Crystal, Symmetry, Case, measured, Method, Remark, Result
Nb₈Ti, I4/mmm, -3.6% isotropic strain within the (100) plane, -, r²SCAN-L, -, density of states within about 0.2 eV of the Fermi level 1.527 states/eV per atom
B2 BiLa, -, -, -, DFT-LDA, -, density of states within about 0.2 eV of the Fermi level 0.977 states/eV per atom; mean Fermi velocity 3.376 10⁵ m/s
S₂V, P6̄m2, in the unit cell of MoS₂, -, rev-vdW-DF2, -, density of states within about 0.2 eV of the Fermi level 0.518 states/eV per atom; spin polarisation near the Fermi level -33.31 %; largest spin moment on one atom 0.750 μB
Zr2Ag2Tl3Sn, Fmmm, -, -, WC, -, density of states within about 0.2 eV of the Fermi level 0.431 states/eV per atom
CuGeLa, P6₃/mmc, -, -, r2SCAN meta-GGA, -, density of states within about 0.2 eV of the Fermi level 0.309 states/eV per atom
Cr₂MoN₄V, P6̄m2, -, -, r²SCAN+rVV10, -, density of states within about 0.2 eV of the Fermi level 0.461 states/eV per atom
Heusler Co₂MnSi, -, +1% isotropic strain within the (111) plane, "unstrained Co2MnSi (Heusler, Fm-3m): ordered moment = 3.57 μB (for Mn)", r2SCAN meta-GGA, -, "density of states within about 0.2 eV of the Fermi level 0.285 states/eV per atom; mean Fermi velocity 5.604 10⁵ m/s; spin polarisation near the Fermi level 97.86 %; largest spin moment on one atom 3.171 μB; energy relative to the unstrained cell 3.442 meV/atom; mean in-plane stress, positive in tension 4.951 GPa"
AlFe₆Ga, P4/mmm, -, -, DFT (PBEsol), -, density of states within about 0.2 eV of the Fermi level 0.582 states/eV per atom; spin polarisation near the Fermi level -6.54 %; shear modulus (Hill average) 62.68 GPa; Young's modulus (Hill average) 168.9 GPa; elastic constant C11 205.7 GPa; elastic constant C12 173.3 GPa
AgCo, P2₁/m, -, -, DFT (PBEsol), -, density of states within about 0.2 eV of the Fermi level 0.973 states/eV per atom; mean Fermi velocity 2.742 10⁵ m/s; spin polarisation near the Fermi level -68.08 %; largest spin moment on one atom 1.750 μB
Ba2PtCuSb2, P-6m2, -3% biaxial strain in the (0001) plane, -, TASK, -, density of states within about 0.2 eV of the Fermi level 0.260 states/eV per atom
Zr2S, P63/mmc, -, -, r²SCAN+SOC, -, density of states within about 0.2 eV of the Fermi level 0.389 states/eV per atom
Co₄GaSc₅, P4/mmm, "+2.4% strain along [100], no Poisson relaxation", -, r2SCAN meta-GGA, -, density of states within about 0.2 eV of the Fermi level 0.379 states/eV per atom; spin polarisation near the Fermi level 14.51 %; largest spin moment on one atom 1.221 μB
1T-PtSe2, P-3m1, "+1% uniaxial strain along [11-20], other dimensions held", -, r²SCAN+D3(BJ), -, "density of states within about 0.2 eV of the Fermi level 0.153 states/eV per atom; mean Fermi velocity 3.415 10⁵ m/s; energy relative to the unstrained cell 1.145 meV/atom; uniaxial stress, positive in tension 1.807 GPa"
As₃Pd₄Sr₂, I4̄m2, -0.5% isotropic strain within the (001) plane, -, DFT (PBEsol), -, "density of states within about 0.2 eV of the Fermi level 0.487 states/eV per atom; energy relative to the unstrained cell 0.544 meV/atom; mean in-plane stress, positive in tension -0.653 GPa"
Mn₅Ru, P6̄2m, -, -, LDA (VWN), -, density of states within about 0.2 eV of the Fermi level 1.260 states/eV per atom
CoIn₄Mn₃, P4/mmm, -, -, DFT (PBEsol), -, density of states within about 0.2 eV of the Fermi level 0.660 states/eV per atom; spin polarisation near the Fermi level -19.74 %; largest spin moment on one atom 2.935 μB; magnetocrystalline anisotropy (positive for an easy axis) 0.205 meV/atom; magnetocrystalline anisotropy per volume (positive for an easy axis) 2.057 MJ/m³; orbital moment of the most magnetic element 0.021 μB
Se₃Sn₂Zn, Immm, -, -, SOGGA, -, density of states within about 0.2 eV of the Fermi level 0.130 states/eV per atom
Al₃NiPd₂Zr₃, P6̄2m, -, -, WC+SOC, -, density of states within about 0.2 eV of the Fermi level 0.478 states/eV per atom
CuIrMnZn, F4̄3m, -, -, DFT-LDA, not the ground state, density of states within about 0.2 eV of the Fermi level 0.685 states/eV per atom; mean Fermi velocity 3.583 10⁵ m/s; spin polarisation near the Fermi level 11.17 %; largest spin moment on one atom 3.071 μB
La₄P₂SSb, P2/m, -, -, MS0, -, density of states within about 0.2 eV of the Fermi level 0.289 states/eV per atom
InN₂PbTi₄, P6̄m2, -, -, DFT-LDA, -, density of states within about 0.2 eV of the Fermi level 0.649 states/eV per atom
Al₂Fe₃, Fdd2, -, -, DFT (PBEsol), -, density of states within about 0.2 eV of the Fermi level 0.785 states/eV per atom; spin polarisation near the Fermi level -37.18 %; largest spin moment on one atom 2.049 μB
GaHfNiPd, F4̄3m, -, -, WC, -, density of states within about 0.2 eV of the Fermi level 0.639 states/eV per atom; mean Fermi velocity 4.017 10⁵ m/s
Ag₂Pt₆Zn, Fmmm, "+3.6% (001) biaxial strain, out-of-plane dimension fixed", -, r2SCAN meta-GGA, -, "density of states within about 0.2 eV of the Fermi level 0.925 states/eV per atom; energy relative to the unstrained cell 50.47 meV/atom; mean in-plane stress, positive in tension 13.06 GPa"